{"compound": "CaYIr2Ga", "space_group": "#44", "system": "shear strain of +3% between the [001] and [100] directions", "method": "PBEsol", "DOS within ~0.2 eV of E_F [states/eV per atom]": 0.539, "elastic strain energy [meV/atom]": 2.627, "shear stress [GPa]": 1.415}
{"compound": "Cr3Ge", "space_group": "Pm-3n", "system": "-1% biaxial strain in the (001) plane", "method": "PBEsol", "DOS within ~0.2 eV of E_F [states/eV per atom]": 0.737, "elastic strain energy [meV/atom]": 3.932, "average of the two in-plane principal stresses (tension taken as positive) [GPa]": -5.582}
{"compound": "hexagonal ZrP", "space_group": "P63/mmc", "method": "PBEsol", "DOS within ~0.2 eV of E_F [states/eV per atom]": 0.276}
{"compound": "CaCo3B2", "space_group": "#191", "method": "r²SCAN", "DOS within ~0.2 eV of E_F [states/eV per atom]": 0.280, "Drude plasma energy ħω_p averaged over directions [eV]": 3.343, "ω_p (basal plane) [eV]": 3.059, "ω_p ∥ c [eV]": 3.849, "direction-averaged ρλ [10⁻¹⁶ Ω m²]": 19.62, "ρ_0λ within the basal plane [10⁻¹⁶ Ω m²]": 22.91}
{"compound": "YbIn2Sb2", "space_group": "P-3m1", "system": "on the lattice of YbCd2Sb2", "method": "rVV10", "DOS within ~0.2 eV of E_F [states/eV per atom]": 0.457}
{"compound": "Ta8MnMo", "space_group": "#2", "system": "pressurized to 7.5 GPa", "method": "HSE06", "DOS within ~0.2 eV of E_F [states/eV per atom]": 0.699}
{"compound": "ordered Ti0.75Hf0.25", "space_group": "#38", "method": "WC", "DOS within ~0.2 eV of E_F [states/eV per atom]": 1.118, "⟨v_F⟩ [10⁵ m/s]": 2.486}
{"compound": "MoAlC", "space_group": "#129", "system": "cell parameters taken from NbAlC", "method": "LAK", "DOS within ~0.2 eV of E_F [states/eV per atom]": 0.464}